MACE-MPA-0 (machine-learned potential) predicts that S substituting for O in Cu6InO8 in I4/mmm (1 in 16) has a substitution energy E_sub of 2.25 eV.

r2SCAN predicts that a neutral missing calcium atom (site 3 of 3) in Ca5Sr2Ba5 in C2/m, no. 12 (36-atom supercell) has an electronic density of states near the Fermi level (within about 0.4 eV) of 1.419 states/eV per atom.

r2SCAN gives the (10-10) facet of Hf4CN3 in P-3m1, no. 164 (slab thickness = 5.5 Å) an electronic density of states near the Fermi level (within about 0.2 eV) of 0.613 states/eV per atom.

PET-OMat-S (machine-learned potential) predicts that a neutral missing iron atom (next to 2 Co, 2 Fe, 6 Ni and 2 Pt) in Ni3PtCoFe3 in Fmmm, no. 69 (32-atom simulation cell, with respect to the elemental phases) has an E_f of 1.66 eV.